Crystal; System; Method; Upward displacement of the Br atom at 17.18 fs [angstrom]; Upward displacement of the Br atom at 37.69 fs [angstrom]; Upward displacement of the Br atom at 62.6 fs [angstrom]; Upward displacement of the Br atom at 87.82 fs [angstrom]; Upward displacement of the Br atom at 123.06 fs [angstrom]; Upward displacement of the Br atom at 158.93 fs [angstrom]
Br-modified Cu(110) (2.8 Br nm⁻² added to the bare surface); recoil ejection of Br from the surface, 3.941 eV Br recoil perpendicular to and away from the surface, outermost site, 2 Br–Cu surface bonds, cell area 0.72 nm², 0 K, one run; r2SCAN molecular dynamics; 0.51; 1.05; 1.58; 2.02; 2.54; 3.01